DFT results

crystal; space group; case; functional; remark; result
vacuum-separated HfO2 (110) slab containing 6 cation planes and constructed from the tetragonal structure (space group P42/nmc); -; indexed on a 3.6 × 3.6 × 5.2 Å cell, with 2 × (O added as a peroxide) on each face per 26 Å² cell; LDA on r²SCAN+rVV10 geometries; not checked against measurements; "surface energy γ (mean of both faces, relative to the crystal and free O2 at 0 K) 1.55 J/m²; relative energy ΔE taking the bulk m-phase (P21/c) and isolated O2 at 0 K as zero 534.8 meV per cation; energy of the parent bulk crystal relative to the bulk monoclinic (P21/c) phase 114.6 meV per cation; abs(E_vac(top face) − E_vac(bottom face)) 0.01 eV"
half-Heusler MgCuSn; -; r2SCAN structure; LAK + Boltzmann transport with a constant mean free path; not checked against measurements; "transverse orbital magnetoresistance Δρ/ρ at Bλ = 100 T nm (averaged over three axes) 0.77 %; transverse orbital magnetoresistance Δρ/ρ at Bλ = 1000 T nm (averaged over three axes) 22 %; orbital contribution to the longitudinal magnetoresistance at Bλ = 100 T nm, averaged over x, y and z 0.79 %; orbital contribution to the longitudinal magnetoresistance at Bλ = 1000 T nm, averaged over x, y and z 18 %"
diamond cubic Si; No. 227; substitutional Mo dopant (MoSi), in the growth that favours it most, with chemical potentials relative to the elements of -1.41 eV for Mo and 0 eV for Si; r²SCAN with HSE06 band edges; not checked against measurements; "ΔE_f(q = +2) with the Fermi energy at the VBM 5.04 eV; ΔE_f(q = 0) with the Fermi energy at the VBM 4.26 eV; ΔE_f(q = -1) with the Fermi energy at the VBM 5.38 eV; formation energy with the Fermi level at midgap 4.26 eV"
clean GaN(0001)-2×2 with Ga adatoms; -; "reaction H2(g) → H* + H* (dissociative adsorption; H goes to the Ga adatom and H to the Ga rest atom) at an adatom and the nearest rest atom (bare Ga and bare Ga), 1.05 nm² cell"; HSE06-D3(BJ)//r²SCAN+rVV10; r2SCAN+rVV10 missed its lab check on barriers; "activation energy from the adsorbed state 0.38 eV; transition state energy with respect to the isolated reactants 0.14 eV; reverse activation barrier E_a(rev) 1.45 eV; overall energy barrier (largest rise from any state to a later one) 0.38 eV"
amorphous SiO2 with 4.1 OH per nm²; -; "etch step (*O)SiF3 + PF5(g) → *OPF4 + SiF4(g) (PF5 breaking the last Si-O back bond; once the site has reacted with 2 HF), at the Si that starts bonded to F at 1.56, F at 1.57, F at 1.57 and O at 1.60 Å, whose 1.60 Å bond breaks, 1.45 nm² cell"; r²SCAN+rVV10; "one patch of a glass that a learned potential made; one site of one small amorphous model; the surface is metastable, as it has a lower form"; "ZPE correction to the activation energy from the adsorbed state 0.01 eV; zero-point vibrational energy (ZPVE) contribution to the transition state energy relative to isolated reactants 0.03 eV; zero-point energy correction to the adsorption energy prior to reaction 0.02 eV; change in zero-point energy from isolated reactants to isolated products -0.01 eV"
amorphous InGaZnO_x (In/Ga/Zn molar ratio 1/3/2); -; O atom (bonded to 1 In and 2 Ga at 1.84 to 2.14 Å) (the higher in coupling of 2 such), defect-free, quenched sample 5; LAK on r²SCAN geometries; "such values missed their lab check; a learned potential made the glass"; C_Q(¹⁷O) 5.89 MHz
indium gallium zinc oxide InGaZnO4; No. 10; Sn-O pair (Sn_In–O_i), Ga and Zn ordered in rows, charge +1, on the In site with 6 O at 2.15 to 2.21 Å and the O site with 1 Ga at 1.94 Å and 3 In at 2.21 to 2.23 Å; r2SCAN; such values missed their lab check; "initial-state O 1s core-level binding-energy shift relative to the perfect crystal (single atom 3.2 Å from the defect center, lower value of the 2 inequivalent sites at that distance) 0.31 eV; initial-state O 1s core-level binding energy shift relative to the pristine crystal for an atom 3.2 Å from the defect center (higher value of 2 inequivalent site types at that distance) 0.48 eV; O 1s binding energy shift relative to defect-free bulk in the initial-state approximation (single atom 3.5 Å from the defect centre) 0.76 eV; initial-state O 1s core-level binding-energy shift relative to the perfect crystal (single atom 3.7 Å from the defect center, lower value of the 2 inequivalent sites at that distance) 0.16 eV; initial-state O 1s core-level binding energy shift relative to the pristine crystal for an atom 3.7 Å from the defect center (higher value of 2 inequivalent site types at that distance) 0.25 eV; O 1s binding energy shift relative to defect-free bulk in the initial-state approximation (single atom 4.1 Å from the defect centre) 0.19 eV"
TiN (100), bare; -; "reaction [C4H9O3P]H* + Mo(NtBu)2(NMe2)2 → [C4H9O3P]Mo(NtBu)2(NMe2)* + HNMe2 (Mo(NtBu)2(NMe2)2 = bis(tert-butylimido)bis(dimethylamido)molybdenum) at a full inhibitor layer of butylphosphonic acid (bound by BuPO3H2 → PC4H10O3* + ½ H2; 5.6 per nm²), 1.78 nm² cell, gas at 10 Pa"; transition-state theory on rev-vdW-DF2//r²SCAN+rVV10; "not checked against measurements; from a constrained structure, not a true saddle; its electronic state is in doubt; the final products' energy is unknown; with estimated vibrations"; "log10 of the net rate per site in s⁻¹ at 150 °C, for this reaction in the absence of competing ones -114.8; log10 of the net rate per site in s⁻¹ at 250 °C, for this reaction in the absence of competing ones -94.3; log10 of the net rate per site in s⁻¹ at 350 °C, for this reaction in the absence of competing ones -80.3"
the aqueous cleavage of the Si-O bond of SiF3-OSi(CH3)3 (a cluster model of a silylated oxide or low-k film) by acid hydrolysis with H3O⁺; -; 3 further explicit waters, etchant at 1 mol/L, associative path; ωB97M-V/SMD//B3LYP-D4; this method missed its lab check; "maximum Gibbs energy rise from the reactants or any minimum to a later transition state at 25 °C 75.6 kJ/mol; per-bond log10 TST rate (rate in s⁻¹) for 1 M etchant at T = 25 °C -0.5; log_10 of the second-order transition-state theory rate constant per bond in M⁻¹ s⁻¹ (25 °C, dilute limit) -0.5"
Si–N bond cleavage by HF together with H3O⁺ in the silicon nitride cluster model Si(NHSiH3)2(NH2)-NH2 in aqueous solution; -; 3 further explicit waters, etchant at 1 mol/L, its parts already together, associative path; ωB97M-V/C-PCM//B3LYP-D4; "this method missed its lab check; in ωB97M-V/SMD it lies below a neighboring minimum, so is no barrier from that side"; ΔG(TS2, 2 H transfers) vs. separated reactants at 25 °C -58.3 kJ/mol
4H-SiC; P63mc; interstitial C, net spin 1 μB at charge +1 and 2 μB at charge 0; HSE06; "the spin is unsure; from an extrapolated curve; such barriers missed their lab check, and real ones can be far lower"; hole capture barrier E_b (classical, CCD, initial charge state q = 0) 0.88 eV
wurtzite GaN doped with 8.33% La on the cation sites; -; (0001) film at 0% biaxial strain, one quasi-random Ga44La4N48 cell; r²SCAN+rVV10; not checked against measurements; "a-axis length 3.248 Å; unit-cell parameter c 5.249 Å"
the gas-phase reaction Si(CH3)3(NHSi(CH3)3) + cyclo[NHSiH2NHSiH2] → Si(CH3)3(NHSiH2NHSiH2NHSi(CH3)3); -; "second reactant: a molecular model of a silazane ring of two Si; surface modeled: silicon nitride"; ωB97X-D3(BJ); a structure keeps a stray imaginary mode; "activation entropy at 298 K and 1 bar relative to the separated reactants on the singlet surface -231.1 J/(mol K); ΔZPVE from the separated reactants to the singlet TS 17.1 kJ/mol"
the gas-phase reaction SiH3N(CH3)2 → SiH2N(CH3)2 + H; -; -; a collision-limit estimate on CCSD(T)//PBE0-D3(BJ) with Lindemann falloff; not checked against measurements; upper-limit log10 k (k in s⁻¹) at 300 °C with 100 Pa of N2 as bath gas -17.3
Ru; No. 194; freestanding nanowire (growth direction [0001], diameter 0.99 nm), 24 atoms per repeat, 300 K, current along the wire; RPBE on rescaled r²SCAN geometries; "not checked against measurements; functionals differ widely on its moments"; "Sharvin conductance 7.44 G₀; area-specific ballistic conductance G_bal/A 0.741 ×10¹⁵ S/m²; area-normalized ballistic conductance relative to bulk 0.449; conductivity ratio σ/σ_bulk assuming equal, constant relaxation times 0.127; percentage of ballistic conductance from the spin channel that dominates transport 50 %"
an O dangling bond (backed by one Hf) near the interface of amorphous HfO2 on monolayer WSe2; -; 1.3 Å into the amorphous HfO2 from interface 1; TASK; "one site in one model; a metastable level in HSE06; the same calculation in HSE06 missed its lab check"; thermodynamic charge transition level ε(+1/0) relative to the valence band maximum of monolayer WSe2 0.21 eV
dissociation step AlH(N(CH3)3)(ad) → AlH(ad) + N(CH3)3(ad) on the Al-terminated Al3Ti(110) slab; -; -; harmonic transition-state theory on optB88-vdW//rev-vdW-DF2; the same calculation in rev-vdW-DF2 missed its lab check on barriers; "log10 of the forward rate coefficient in s⁻¹ at 200 °C 8.5; log10 of the forward rate coefficient in s⁻¹ at 300 °C 9.4; log10 of the forward rate coefficient in s⁻¹ at 400 °C 10.0; log10 of the reverse rate constant in s⁻¹ at 300 °C, per site at unit coverages 8.1"
missing oxygen atom in amorphous In-Zn oxide with an In-to-Zn atomic ratio of 1:1; -; 162-atom sample no. 7, Fermi level at the conduction band minimum, against ½O2; DD-PBE0; "a learned potential made the glass; not checked against measurements"; "defect formation energy at the lowest-energy site, q = +2 1.95 eV; defect formation energy at the lowest-energy site, q = 0 2.32 eV"
monoclinic (P21/c) ZrO2 with Si on 6.25% of the cation sites and Ce on 6.25% of the cation sites; -; stress-free, one quasi-random Zr28Si2Ce2O64 cell; r2SCAN; "not checked against measurements; the monoclinic phase is strongly distorted"; "shortest lattice parameter of the pseudocubic cell 5.163 Å; middle pseudocubic lattice parameter 5.166 Å; longest pseudocubic lattice parameter 5.408 Å"
perovskite modification of KNbO3; -; (001) film at -2% biaxial strain, space group P4mm, pseudocubic axes a ≤ b; PBEsol on r²SCAN+rVV10 geometries; this method missed its lab check; "ε_∞,aa 5.93; b-axis optical permittivity 5.93; high-frequency dielectric constant along c 4.73"
the reaction Ta(N(CH3)2)(NH3)* → Ta(HN(CH3)2)(NH2)* on N-terminated ε-TaN(10-11); -; -; RPBE//rev-vdW-DF2; this method puts whole depositions too far uphill; reaction energy E_rxn, non-interacting separate adsorbates -0.22 eV
the gas-phase dissociative ionization e⁻ + CrO2Me2 → CrO2Me⁺ (rearranged) + CH3 + 2 e⁻; -; -; PBE0-D3(BJ)//ωB97X-D3(BJ); "not checked against measurements; the double hybrid and the other functionals disagree"; thermochemical reaction threshold ΔE(0 K) 9.86 eV
non-crystalline In-Zn oxide of metal composition In:Zn = 2:1; -; "O atom (bonded to 2 In and 1 Zn; 2.77 Å from the defect) at an O vacancy holding one H (charge -1; as H on metal; the missing O was bonded to 3 In and 1 Zn; nearest metals In at 1.8 Å, In at 2.0 Å, Zn at 2.1 Å, In at 3.2 Å and In at 3.4 Å)"; r2SCAN; "not checked against measurements; a learned potential made the glass; it may ionize in a larger cell; metals trap two of the electrons, and in HSE06 such forms are almost never as stable as charge +1; includes a lasting rearrangement of the glass; without the cell's charged background, about 0.2 eV higher per unit of positive charge; with the core hole its sign may differ"; "initial-state O 1s binding energy relative to the average for oxygen in the defect-free film 0.15 eV; O 1s binding energy shift in the initial-state approximation, relative to the same atom without the defect 0.08 eV"
gas-phase reaction Rh(iPr-amd)3 + H2 → RhH(iPr-amd)2 + HiPr-amd; -; iPr-amd: N,N'-diisopropylacetamidinato; ωB97M-V//PBE0-D3(BJ); not checked against measurements; "298 K reaction enthalpy 67.4 kJ/mol; Gibbs free energy of reaction at 298 K and 1 bar 25 kJ/mol; Gibbs free energy of reaction at 500 K and 1 bar -3 kJ/mol; Gibbs free energy of reaction at 700 K and 1 bar -29 kJ/mol"